Calculated properties

An ordered monolayer of the amine C18H39N (R-NH2 → RNH2*, R = octadecyl) on bare RuO₂(110) surface was studied in BEEF-vdW on rev-vdW-DF2 geometries (remark: not checked against measurements; r2SCAN+rVV10's magnetism here may be an artefact; a small difference, which magnifies errors; at one density or more, without spin, though the layer may be magnetic), where its ΔE_rxn per additional molecule for a coverage change from 2.55 to 3.40 nm⁻² (exothermic if negative) equals -1.8 eV and its ΔE_rxn per additional molecule for a coverage change from 3.40 to 5.10 nm⁻² (exothermic if negative) equals -1.0 eV.
Within r2SCAN+rVV10 on rev-vdW-DF2 geometries, an ordered monolayer of the amine C10H6F17N (R-NH2 → RNH2*, R = 1H,1H,2H,2H-perfluorodecyl) on bare NiAl(110) surface (remark: not checked against measurements; a small difference, which magnifies errors) is found to have a ΔE_rxn per additional molecule for a coverage change from 2.47 to 2.89 nm⁻² (exothermic if negative) of -2.0 eV and a ΔE_rxn per additional molecule for a coverage change from 2.89 to 3.46 nm⁻² (exothermic if negative) of -1.2 eV.
Within optB88-vdW on rev-vdW-DF2 geometries, an ordered monolayer of the amine C10H6F17N (R-NH2 → RNH2*, R = 1H,1H,2H,2H-perfluorodecyl) on bare GaN(101̄0) surface (remark: not checked against measurements; a small difference, which magnifies errors; at one density or more, protons moved, so the layer isn't quite the equation's product) is found to have a ΔE_rxn per additional molecule for a coverage change from 2.03 to 2.43 nm⁻² (exothermic if negative) of -3.3 eV and a ΔE_rxn per additional molecule for a coverage change from 2.43 to 3.04 nm⁻² (exothermic if negative) of -3.1 eV.
Within optB88-vdW on rev-vdW-DF2 geometries, an ordered monolayer of the silanetriol C2H8O3Si (O-H* + R-Si(OH)3 → O-Si(OH)2R* + H2O, R = ethyl) on 4H-SiC(0001) with one OH on every top-layer Si atom (remark: not checked against measurements; on the hexagonally stacked one of this polytype's two terraces; the silanes aren't cross-linked; a small difference, which magnifies errors) is found to have a ΔE_rxn per additional molecule for a coverage change from 3.49 to 4.07 nm⁻² (exothermic if negative) of 0.3 eV and a ΔE_rxn per additional molecule for a coverage change from 4.07 to 4.88 nm⁻² (exothermic if negative) of 2.4 eV.
An ordered monolayer of the carboxylic acid C7H5F9O2 (R-COOH → RCOO* + ½ H2, R = 1H,1H,2H,2H-perfluorohexyl) on bare Ni(111) was studied in optB88-vdW on rev-vdW-DF2 geometries (remark: not checked against measurements; a small difference, which magnifies errors), where its ΔE_rxn per additional molecule for a coverage change from 2.40 to 2.75 nm⁻² (exothermic if negative) equals -0.8 eV and its ΔE_rxn per additional molecule for a coverage change from 2.75 to 3.21 nm⁻² (exothermic if negative) equals -2.1 eV.
Within r2SCAN+rVV10 on rev-vdW-DF2 geometries, an ordered monolayer of the phosphonic acid C11H25O4P (R-PO(OH)2 → RPO3H* + ½ H2, R = 11-hydroxyundecyl) on bare Ir(111) (remark: not checked against measurements; a thicker slab probably binds a little more strongly; a small difference, which magnifies errors) is found to have a ΔE_rxn per additional molecule for a coverage change from 3.93 to 4.49 nm⁻² (exothermic if negative) of -2.0 eV and a ΔE_rxn per additional molecule for a coverage change from 4.49 to 5.24 nm⁻² (exothermic if negative) of -2.2 eV.
Within rev-vdW-DF2, an ordered monolayer of the carboxylic acid C12H22O2 (R-COOH → RCOO* + H*, R = undec-10-enyl, H* on a surface anion) on bare (001) surface of the monoclinic polymorph of WO₃ (remark: not checked against measurements; a small difference, which magnifies errors; at one density or more, protons moved, so the layer isn't quite the equation's product) is found to have a ΔE_rxn per additional molecule for a coverage change from 1.84 to 3.69 nm⁻² (exothermic if negative) of -2.1 eV.
Within BEEF-vdW on rev-vdW-DF2 geometries, an ordered monolayer of the phosphonic acid C11H26NO3P (R-PO(OH)2 → RPO3H* + ½ H2, R = 11-aminoundecyl) on pristine Mo(110) (remark: not checked against measurements; a small difference, which magnifies errors) is found to have a ΔE_rxn per additional molecule for a coverage change from 3.58 to 4.09 nm⁻² (exothermic if negative) of -4.2 eV and a ΔE_rxn per additional molecule for a coverage change from 4.09 to 4.77 nm⁻² (exothermic if negative) of -3.2 eV.
Within BEEF-vdW on rev-vdW-DF2 geometries, an ordered monolayer of the thiol C12H26S (R-SH → RS* + ½ H2, R = dodecyl) on pristine Nb(110) (remark: not checked against measurements; a small difference, which magnifies errors) is found to have a ΔE_rxn per additional molecule for a coverage change from 3.72 to 4.34 nm⁻² (exothermic if negative) of -3.1 eV and a ΔE_rxn per additional molecule for a coverage change from 4.34 to 5.21 nm⁻² (exothermic if negative) of -1.6 eV.
Within optB88-vdW on rev-vdW-DF2 geometries, an ordered monolayer of the thiol C12H26S (R-SH → RS* + ½ H2, R = dodecyl) on bare WC(0001), ending in W (remark: not checked against measurements; a small difference, which magnifies errors) is found to have a ΔE_rxn per additional molecule for a coverage change from 3.90 to 4.55 nm⁻² (exothermic if negative) of -3.6 eV and a ΔE_rxn per additional molecule for a coverage change from 4.55 to 5.47 nm⁻² (exothermic if negative) of -2.0 eV.
An ordered monolayer of the carboxylic acid C12H22O2 (R-COOH → RCOO* + H*, R = undec-10-enyl, H* on a surface anion) on bare monoclinic HfO2(001) was studied in rev-vdW-DF2 (remark: not checked against measurements; the surface may rebuild to a lower form; a small difference, which magnifies errors; at one density or more, includes a rearrangement of the surface), where its ΔE_rxn per additional molecule for a coverage change from 2.53 to 3.79 nm⁻² (exothermic if negative) equals -3.0 eV.
Within BEEF-vdW on rev-vdW-DF2 geometries, an ordered monolayer of the thiol C11H25NS (R-SH → RS* + H*, R = 11-aminoundecyl, H* on a surface anion) on clean rutile TiO₂(110) slab (remark: not checked against measurements; sensitive to the slab's thickness; a small difference, which magnifies errors; at one density or more, not every molecule is bonded to the surface; at one density or more, protons moved, so the layer isn't quite the equation's product) is found to have a ΔE_rxn per additional molecule for a coverage change from 3.49 to 5.23 nm⁻² (exothermic if negative) of -1.1 eV.
Within BEEF-vdW on rev-vdW-DF2 geometries, an ordered monolayer of the alkyne C20H38 (R-C≡CH → RCC* + ½ H2, R = octadecyl) on pristine W(110) (remark: not checked against measurements; a small difference, which magnifies errors) is found to have a ΔE_rxn per additional molecule for a coverage change from 3.54 to 4.04 nm⁻² (exothermic if negative) of -4.2 eV and a ΔE_rxn per additional molecule for a coverage change from 4.04 to 4.72 nm⁻² (exothermic if negative) of -3.7 eV.
Within BEEF-vdW on rev-vdW-DF2 geometries, an ordered monolayer of the amine C6H7N (R-NH2 → RNH2*, R = phenyl) on pristine Re(0001) (remark: not checked against measurements; a small difference, which magnifies errors; at one density or more, not every molecule is bonded to the surface; at one density or more, a ring has leant over, and binds through its carbons) is found to have a ΔE_rxn per additional molecule for a coverage change from 3.81 to 4.36 nm⁻² (exothermic if negative) of -1.3 eV.
An ordered monolayer of the thiol C4H10S (R-SH → RS* + H*, R = butyl, H* on a surface anion) on bare hex-La₂O₃(0001) was studied in r2SCAN+rVV10 on rev-vdW-DF2 geometries (remark: not checked against measurements; a small difference, which magnifies errors; at one density or more, includes a rearrangement of the surface), where its ΔE_rxn per additional molecule for a coverage change from 2.99 to 3.74 nm⁻² (exothermic if negative) equals -2.8 eV and its ΔE_rxn per additional molecule for a coverage change from 3.74 to 4.99 nm⁻² (exothermic if negative) equals -0.1 eV.
Within BEEF-vdW on rev-vdW-DF2 geometries, an ordered monolayer of the sulfonic acid C18H38O3S (R-SO3H → RSO3* + ½ H2, R = octadecyl) on bare Rh(111) (remark: not checked against measurements; a small difference, which magnifies errors) is found to have a ΔE_rxn per additional molecule for a coverage change from 3.22 to 4.02 nm⁻² (exothermic if negative) of -1.9 eV and a ΔE_rxn per additional molecule for a coverage change from 4.02 to 4.60 nm⁻² (exothermic if negative) of 0.1 eV.
An ordered monolayer of the carboxylic acid C12H25NO2 (R-COOH → RCOO* + H*, R = 11-aminoundecyl, H* on a surface anion) on bare AlN(101̄0) surface was studied in rev-vdW-DF2 (remark: not checked against measurements; a small difference, which magnifies errors), where its ΔE_rxn per additional molecule for a coverage change from 2.59 to 3.24 nm⁻² (exothermic if negative) equals -5.6 eV and its ΔE_rxn per additional molecule for a coverage change from 3.24 to 4.32 nm⁻² (exothermic if negative) equals -3.1 eV.
Within BEEF-vdW on rev-vdW-DF2 geometries, an ordered monolayer of the alcohol C18H38O (R-OH → RO* + H*, R = octadecyl, H* on a surface anion) on bare tetragonal SrTiO3(001), SrO-ended (remark: not checked against measurements; a small difference, which magnifies errors) is found to have a ΔE_rxn per additional molecule for a coverage change from 3.30 to 4.95 nm⁻² (exothermic if negative) of -2.0 eV.
An ordered monolayer of the amine C12H27N (R-NH2 → RNH2*, R = dodecyl) on clean wurtzite ZnO(101̄0) was studied in rev-vdW-DF2 (remark: not checked against measurements; a small difference, which magnifies errors), where its ΔE_rxn per additional molecule for a coverage change from 2.98 to 3.98 nm⁻² (exothermic if negative) equals -1.8 eV and its ΔE_rxn per additional molecule for a coverage change from 3.98 to 4.47 nm⁻² (exothermic if negative) equals -1.6 eV.
An ordered monolayer of the carboxylic acid C7H6O2 (R-COOH → RCOO* + ½ H2, R = phenyl) on bare RuAl(110) surface was studied in optB88-vdW on rev-vdW-DF2 geometries (remark: not checked against measurements; r2SCAN+rVV10's magnetism here may be an artefact; a small difference, which magnifies errors; at one density or more, a carboxylate has bent over, and binds through its carbon too; at one density or more, a ring has leant over, and binds through its carbons), where its ΔE_rxn per additional molecule for a coverage change from 3.19 to 3.99 nm⁻² (exothermic if negative) equals -2.0 eV.